optB86b-vdW gives the wolframite-type InTaO4 (010) surface (film 11.6 angstroms in thickness) a valence band maximum below the vacuum level of 7.16 eV.